{"compound": "Cs4Na2Gd2H3F9", "space_group": "Pm-3m", "method": "DFT-HSE06", "theoretical VBM–CBM gap [eV]": 4.5}
{"compound": "LaP2O2N3", "space_group": "P21/c", "method": "DFT-r2SCAN", "total magnetic moment per atom [μB/atom]": 0.0}
{"compound": "Ta4CN3 (10-12) surface", "space_group": "P63/mmc", "method": "DFT-r2SCAN", "vacuum work function [eV]": 4.3}
{"compound": "Rb4W4O13", "space_group": "P4/mmm", "method": "DFT-r2SCAN", "density [g/cm^3]": 7.44, "energy relative to the most stable decomposition products [meV/atom]": 82, "cohesive energy [eV per atom]": 5.69, "DOS(E_F) [per eV per atom]": 0.17}
{"compound": "Ba2Sc2O5", "space_group": "P4/mbm", "method": "DFT-r2SCAN", "heat of formation [eV per atom]": -3.4}
{"compound": "Li3NbS4", "space_group": "I-43m", "method": "derived from HSE06, and from the study of doping limits (r2SCAN+rVV10, against HSE06's band edges)", "energy difference between the n-type and p-type doping limits [eV]": 1.33}
{"compound": "Sc3IrV4O16", "space_group": "C2/m", "system": "(311) surface, on: cation", "method": "r2SCAN+U", "H2O adsorption energy at a metal or metalloid cation site [eV]": -1.58, "NH3 adsorption energy at a metal or metalloid cation site [eV]": -2.49, "adsorption energy difference (H2O minus NH3) at a metal or metalloid cation site [eV]": 0.91}
{"compound": "Pd2Cu", "space_group": "Immm", "system": "(101) surface", "method": "DFT-r2SCAN", "surface formation energy [J m-2]": 1.5}
{"compound": "PbCeSi2O8", "space_group": "I-4m2", "method": "DFT-r2SCAN", "modulus of rigidity (G) [GPa]": 58, "Young's modulus E [GPa]": 155}
{"compound": "Fe5Pt4Ge", "space_group": "P4/m", "method": "DFT-r2SCAN", "modulus of rigidity (G) [GPa]": 78, "Young's modulus E [GPa]": 208}
{"compound": "Li10Mg9Ta4O24", "space_group": "P1", "method": "DFT-r2SCAN", "theoretical VBM–CBM gap [eV]": 5.0}
{"compound": "MgHf14N14Cl14", "space_group": "R-3", "method": "DFT-r2SCAN", "volume [Å³ per atom]": 17}
{"compound": "CdTa2O6", "space_group": "P42/mnm", "method": "DFT-r2SCAN", "heat of formation [eV per atom]": -2.7}
{"compound": "V13O33", "space_group": "Cm", "method": "r2SCAN+U", "remark": "the magnetic order is undecided", "maximum local moment m_max [Bohr magnetons]": 0.63, "saturation magnetisation μ_0M_s [T]": 0.02, "energy of the lowest non-ferromagnetic order relative to the ferromagnetic state [meV per magnetic atom]": 0.0}
{"compound": "Cr7IrTa8O32", "space_group": "P1", "method": "r2SCAN+U", "remark": "the magnetic order is undecided", "maximum local moment m_max [Bohr magnetons]": 2.44, "saturation magnetisation μ_0M_s [T]": 0.07, "energy of the lowest non-ferromagnetic order relative to the ferromagnetic state [meV per magnetic atom]": -1}
{"compound": "NiPdIn2", "space_group": "Fm-3m", "method": "DFT-r2SCAN", "total magnetic moment per atom [μB/atom]": 0.0}